{"formula": "CdZn4Te5", "sg": "P3m1", "xc": "GGA-PBEsol", "lowest optical phonon at the zone centre (negative if imaginary) [cm⁻¹]": 15.21}
{"formula": "BeCu2BrCl3", "sg": "Cm", "case": "-2.4% biaxial strain in the (010) plane, other dimensions held", "xc": "HSE", "lowest optical phonon at the zone centre (negative if imaginary) [cm⁻¹]": 51.10}
{"formula": "Fr2CdH4", "sg": "I4/mmm", "xc": "r²SCAN", "remark": "doubtful: two programs disagree under PBEsol", "lowest optical phonon at the zone centre (negative if imaginary) [cm⁻¹]": -133.1}
{"formula": "Pd₂NiGe₄", "sg": "R3̄m, no. 166", "xc": "GGA-PBEsol", "lowest optical phonon at the zone centre (negative if imaginary) [cm⁻¹]": 59.79}